First-principles data

Ge₃Se₂SnTe₂ [R3m], [1-100] axis strained uniaxially by -2.25% / rev-vdW-DF2 / strain energy: 2.746 meV/atom / applied uniaxial stress (σ > 0 for tension): -1.444 GPa
platinum germanide Pt₇Ge [Fm-3m], [110] axis strained uniaxially by +2% / PET-OMat-S (machine-learned potential) / strain energy: 1.544 meV/atom / applied uniaxial stress (σ > 0 for tension): 1.296 GPa
intermetallic Fe₆PtPd [Fm-3m], [001] axis strained uniaxially by +1% / MACE-MPA-0 (machine-learned potential) / strain energy: 0.168 meV/atom / applied uniaxial stress (σ > 0 for tension): 0.462 GPa
MgPbSSe [P-6m2], +1.6% biaxial strain in (0001), no Poisson relaxation / PET-MAD-S 1.6+D3(BJ) (machine-learned potential) / strain energy: 4.684 meV/atom / average in-plane stress (σxx + σyy)/2 (tensile > 0): 1.964 GPa
rock-salt indium nitride, -2.4% biaxial strain in (001), no Poisson relaxation / WC / strain energy: 19.91 meV/atom / average in-plane stress (σxx + σyy)/2 (tensile > 0): -11.34 GPa
titanium chromium phosphide TiCrP [P-62m], biaxial ε∥ = +2.4%, (0001) plane / PET-OMat-S (machine-learned potential) / strain energy: 20.04 meV/atom / average in-plane stress (σxx + σyy)/2 (tensile > 0): 9.821 GPa
hcp aluminum, [0001]–[11-20] shear strain: +3.6% / DFT-r2SCAN (remark: doubtful: the k-mesh, or the interpolation on it, may be too coarse) / strain energy: 2.504 meV/atom / σ_shear: 1.091 GPa
PtSn4 [Ccce], +2.25% shear strain between [010] and [001] / PET-OMat-S (machine-learned potential) / strain energy: 0.801 meV/atom / σ_shear: 0.437 GPa
Ba2Ir3O8 [C2/m], +2.4% biaxial strain in the (001) plane, other dimensions held / DFT-PBEsol / strain energy: 12.65 meV/atom / average in-plane stress (σxx + σyy)/2 (tensile > 0): 5.753 GPa
rock-salt PbTe [Fm-3m], +3.6% shear strain between [110] and [001] / DFT-r2SCAN / strain energy: 2.172 meV/atom / σ_shear: 0.554 GPa
potassium barium bismuth oxide KBa₂BiO₅ [Immm], biaxial ε∥ = -0.5%, (010) plane / DFT-PBEsol / strain energy: 0.498 meV/atom / average in-plane stress (σxx + σyy)/2 (tensile > 0): -0.865 GPa
intermetallic Rh₅Co [P4/mmm], [001] axis strained uniaxially by -1% / MACE-MPA-0 (machine-learned potential) / strain energy: 1.111 meV/atom / applied uniaxial stress (σ > 0 for tension): -2.578 GPa
Kr (krypton) [Fm-3m], biaxial ε∥ = +1%, (111) plane / MACE-MPA-0+D3(BJ) (machine-learned potential) / strain energy: 0.139 meV/atom / average in-plane stress (σxx + σyy)/2 (tensile > 0): 0.040 GPa
gallium aluminum indium nitride Ga₄AlInN₆ [Cmmm], [001] axis strained uniaxially by -0.8% / DFT-PBEsol / strain energy: 0.487 meV/atom / applied uniaxial stress (σ > 0 for tension): -2.017 GPa
rhombohedral potassium niobate, [11-20]–[1-100] shear strain: +1.5% / optPBE-vdW / strain energy: 0.635 meV/atom / σ_shear: 1.015 GPa
magnesium ruthenium hydride Mg₂RuH₆ [Fm-3m], [111] axis strained uniaxially by -1% / DFT-r2SCAN / strain energy: 0.397 meV/atom / applied uniaxial stress (σ > 0 for tension): -1.405 GPa
Ag₂HgSSnTe₃ [Cm], biaxial ε∥ = +0.8%, (010) plane / DFT-r2SCAN / strain energy: 0.753 meV/atom / average in-plane stress (σxx + σyy)/2 (tensile > 0): 0.498 GPa
Ag3Cu5 [P2/m], +3% biaxial strain in the (001) plane / EAM (force field) / strain energy: 1.489 meV/atom / average in-plane stress (σxx + σyy)/2 (tensile > 0): 0.430 GPa
vanadium nickel silicide VNiSi [Pnma], -3% biaxial strain in (010), no Poisson relaxation / DFT-r2SCAN (remark: doubtful) / strain energy: 33.65 meV/atom
Cd₅SSe₅Zn [P3m1], biaxial ε∥ = -1%, (0001) plane / SevenNet-0 (machine-learned potential) / strain energy: 1.306 meV/atom / average in-plane stress (σxx + σyy)/2 (tensile > 0): -0.747 GPa
Sr4Ca2SnGeSe8 [C2/m], +3.6% shear strain between [001] and [010] / MACE-MPA-0 (machine-learned potential) / strain energy: 5.078 meV/atom / σ_shear: 1.576 GPa
ordered Hg₀.₄Cd₀.₆Te [R3m], biaxial ε∥ = +1%, (11-20) plane / PET-OMAD-S (machine-learned potential) / strain energy: 1.312 meV/atom / average in-plane stress (σxx + σyy)/2 (tensile > 0): 0.610 GPa
BaSrNiSbO6 [F-43m], -2% biaxial strain in the (001) plane / PET-MAD-S 1.6 (machine-learned potential) / strain energy: 6.908 meV/atom / average in-plane stress (σxx + σyy)/2 (tensile > 0): -4.440 GPa
BC8 silicon, uniaxial ε_[110] = +3%, ε⊥ = 0 / DFT-PBEsol / strain energy: 8.547 meV/atom / applied uniaxial stress (σ > 0 for tension): 4.937 GPa
BaK₂MnO₈V₂ [P-3m1], biaxial ε∥ = -1%, (11-20) plane / MACE-MPA-0 (machine-learned potential) / strain energy: 1.105 meV/atom / average in-plane stress (σxx + σyy)/2 (tensile > 0): -1.160 GPa
CuLi₂S₄Sb [Pc], biaxial ε∥ = -1%, (001) plane / CHGNet 0.3.0 (machine-learned potential) / strain energy: 0.397 meV/atom / average in-plane stress (σxx + σyy)/2 (tensile > 0): -0.335 GPa
intermetallic Mn₂SnPb₃ [Fmm2], +2.4% biaxial strain in (001), no Poisson relaxation / PET-OMat-S (machine-learned potential) / strain energy: 7.094 meV/atom / average in-plane stress (σxx + σyy)/2 (tensile > 0): 1.881 GPa
AsBiTl₂ [I-42d], biaxial ε∥ = -2.4%, (110) plane / PET-OMat-S (machine-learned potential) / strain energy: 7.832 meV/atom / average in-plane stress (σxx + σyy)/2 (tensile > 0): -1.411 GPa
ordered In₀.₄Ga₀.₆As [Imm2], +3% biaxial strain in (001), no Poisson relaxation / DFT-r2SCAN / strain energy: 18.89 meV/atom / average in-plane stress (σxx + σyy)/2 (tensile > 0): 3.848 GPa
PtS₆Te₂ [C2/m], [010] axis strained uniaxially by -0.75% / r2SCAN+D3(BJ) / strain energy: 0.468 meV/atom / applied uniaxial stress (σ > 0 for tension): -0.820 GPa
Al₃AsGa₂Sb₄ [Cm], [010] axis strained uniaxially by -2% / PET-OMat-S (machine-learned potential) / strain energy: 2.876 meV/atom / applied uniaxial stress (σ > 0 for tension): -1.594 GPa
molybdenum vanadium silicide Mo₂VSi₂ [P4/mbm], +2.4% biaxial strain in (001), no Poisson relaxation / PET-MAD-S 1.6 (machine-learned potential) / strain energy: 22.23 meV/atom / average in-plane stress (σxx + σyy)/2 (tensile > 0): 10.11 GPa